Computed values

PET-MAD-S 1.6 (machine-learned potential) run on BiTe [F-43m] (remark: doubtful: it includes the strain energy of another functional's geometry) finished: relative total energy (P-3m1 phase taken as zero) = 545.5 meV atom⁻¹
rSCAN run on RuMo [R-3m] (remark: doubtful: it includes the strain energy of another functional's geometry) finished: relative total energy (P-3m1 phase taken as zero) = 10.25 meV atom⁻¹
DFT (PBEsol) run on LiSbS₂ [P4/mmm] (remark: doubtful) finished: relative total energy (P-3m1 phase taken as zero) = -22.64 meV atom⁻¹
AM05 run on SbTe [Fm-3m], starting from the halite prototype (remark: doubtful: it includes the strain energy of another functional's geometry) finished: relative total energy (P-3m1 phase taken as zero) = 109.8 meV atom⁻¹
EAM (force field) run on TaTi [Cmmm] finished: relative total energy (P-3m1 phase taken as zero) = -21.48 meV atom⁻¹
TPSS run on ordered Si₀.₅Sn₀.₅ [Fm-3m] (remark: doubtful: it includes the strain energy of another functional's geometry) finished: relative total energy (P-3m1 phase taken as zero) = 70.49 meV atom⁻¹
PET-OMAD-S (machine-learned potential) run on BiSe [P21/c] (remark: doubtful: it includes the strain energy of another functional's geometry) finished: relative total energy (P-3m1 phase taken as zero) = 132.7 meV atom⁻¹
WC run on La2O3 [P6/mmm], started as P321 finished: relative total energy (P-3m1 phase taken as zero) = 245.9 meV atom⁻¹
PET-MAD-S 1.6 (machine-learned potential) run on InAu₃ [Pm-3m] finished: relative total energy (P-3m1 phase taken as zero) = -63.39 meV atom⁻¹
vdW-DF-cx run on NiNa₂O₂ [Cmc2₁] finished: relative total energy (P-3m1 phase taken as zero) = -304.8 meV atom⁻¹
SevenNet-l3i5 (machine-learned potential) run on RuRe [R-3m] finished: relative total energy (P-3m1 phase taken as zero) = 22.70 meV atom⁻¹
MACE-MPA-0 (machine-learned potential) run on α-NiS, P63mc symmetry prior to optimization finished: relative total energy (P-3m1 phase taken as zero) = 0.00 meV atom⁻¹
DFT (PBE) run on MnLi₂F₆ [P-31c] (remark: doubtful: it includes the strain energy of another functional's geometry) finished: relative total energy (P-3m1 phase taken as zero) = -20.11 meV atom⁻¹
DFT-LDA run on Y₂O₃ [P6/mmm], initial structure: P321 finished: relative total energy (P-3m1 phase taken as zero) = 209.7 meV atom⁻¹
DFT (PBEsol) run on ordered CdSe₀.₅Te₀.₅ [P3m1] finished: relative total energy (P-3m1 phase taken as zero) = -99.22 meV atom⁻¹
PW91 run on wurtzite SiGe [P63mc] (remark: doubtful: it includes the strain energy of another functional's geometry) finished: relative total energy (P-3m1 phase taken as zero) = 9.97 meV atom⁻¹
GFN1-xTB (tight binding) run on SnSi₂ [Fm-3m] finished: relative total energy (P-3m1 phase taken as zero) = 717.6 meV atom⁻¹
PET-OMat-S (machine-learned potential) run on gamma-CuI (remark: doubtful: it includes the strain energy of another functional's geometry) finished: relative total energy (P-3m1 phase taken as zero) = 4.23 meV atom⁻¹
rev-vdW-DF2 run on HgZnSe2 [R3m] finished: relative total energy (P-3m1 phase taken as zero) = -117.3 meV atom⁻¹